## tetragonal Fe4Al3B2 (iron aluminum boride) [P4/mmm]
DFT (r2SCAN) results
lattice constant a: 8.011 angstrom
cell length c: 2.770 angstrom

## tetragonal CdAcAsO [P4/nmm]
DFT (r2SCAN) results
lattice constant a: 4.320 angstrom
cell length c: 9.515 angstrom
density: 8.050 g/cm³
average nearest-neighbor distance ⟨d_NN⟩: 2.631 angstrom
avg. distance from As to its 4 NNs: 2.773 angstrom

## tetragonal zinc(II) selenide [P4_2/mnm]
hybrid DFT (HSE06) results
lattice constant a: 6.934 angstrom
cell length c: 4.048 angstrom
density: 4.926 g/cm³
average nearest-neighbor distance ⟨d_NN⟩: 2.443 angstrom
avg. distance from Zn to its 4 NNs: 2.472 angstrom
measured: ZnSe (F-43m): density 5.26 g/cm³ (300 K)

## tetragonal SnPb6Se2Te5 [I4mm], arsenic at the tellurium position (As_Te) (site 1 of 5), 4% As
DFT (r2SCAN) results
remark: doubtful: the cells may differ in a second way, such as a distortion that only some of them made, so their differences needn't come from the stated change
lattice constant a: 4.566 angstrom
cell length c: 44.56 angstrom
ΔV_atom/V_atom: -0.547 %

## hexagonal tungsten silicide [P6_222]
DFT (r2SCAN) results
lattice constant a: 4.579 angstrom
cell length c: 6.612 angstrom
measured: a = 4.614, c = 6.414 Å (CrSi2 type, hexagonal, 300 K)

## rhombohedral PtTe (platinum telluride) [R-3m], magnesium at the platinum position (Mg_Pt), 7.14% Mg
r2SCAN+rVV10 results
lattice constant a: 3.996 angstrom
cell length c: 20.11 angstrom
mean dopant–neighbour distance over the 6 closest atoms: 2.797 angstrom
ΔV_atom/V_atom: 1.126 %

## Ba2TlNbO6 [R-3], Na substituting for Ba, 1 in 8
DFT (r2SCAN) results
lattice constant a: 5.957 angstrom
cell length c: 14.49 angstrom
mean dopant–neighbour distance over the 12 closest atoms: 3.019 angstrom
ΔV_atom/V_atom: -0.796 %

## In4P2AsSb [P3m1]
DFT (r2SCAN) results
lattice constant a: 4.315 angstrom
cell length c: 14.23 angstrom

## monoclinic Ba2SrCaTe4 (barium strontium calcium telluride) [P2/m]
DFT (r2SCAN) results
lattice constant a: 8.333 angstrom
lattice parameter b: 4.812 angstrom
cell length c: 8.347 angstrom
density: 4.801 g/cm³
average nearest-neighbor distance ⟨d_NN⟩: 3.349 angstrom
lattice parameter β (conventional cell): 109.4 deg

## BeHgZnS3 [Imm2], As substituting for S (next to 2 Be), 1 in 15
hybrid DFT (HSE06) results
lattice constant a: 3.782 angstrom
lattice parameter b: 3.712 angstrom
cell length c: 16.92 angstrom
mean dopant–neighbour distance over the 2 closest atoms: 2.266 angstrom
ΔV_atom/V_atom: 0.815 %

## tetragonal intermetallic Ti3MnFe2 [P4/mmm], copper at the manganese position (Cu_Mn), 1 in 4
DFT (r2SCAN) results
lattice constant a: 2.950 angstrom
cell length c: 8.870 angstrom
mean dopant–neighbour distance over the 8 closest atoms: 2.594 angstrom
ΔV_atom/V_atom: -0.487 %

## Ba5Bi2P [P-1], Sb substituting for Bi, 1 in 8
DFT (r2SCAN) results
lattice constant a: 8.122 angstrom
lattice parameter b: 9.273 angstrom
cell length c: 10.34 angstrom
mean dopant–neighbour distance over the 8 closest atoms: 3.668 angstrom
ΔV_atom/V_atom: -0.412 %